Calculated properties

Q: What does MACE-MPA-0 (machine-learned potential) give for Cs$_2$TaOF$_5$ in #107 (remark: without LO-TO splitting)?
A: The top zone-centre optical mode is 833 cm-1.